Crystal, System, Method, Remark, Initial-state Ga 1s binding-energy shift (relative to its element's mean in the defect-free film) [eV], Initial-state Ga 1s binding-energy shift (relative to the same atom without the defect) [eV]
amorphous phase of InGaZnO4 (3 K/ps quench), "Ga atom (with a share of the trapped electrons; neighbours O at 1.86, 1.91 and 1.93 Å; nearest metal Zn at 2.54 Å; 1.45 Å from the defect) at an O vacancy (charge 0; the missing O was bonded to 1 In, 1 Ga and 2 Zn; nearest metals Ga at 1.5 Å, Zn at 1.5 Å, In at 2.2 Å, Zn at 2.5 Å and Zn at 3.6 Å)", r2SCAN, not checked against measurements; a learned potential made the glass; with the core hole its sign may differ, 0.05, 0.08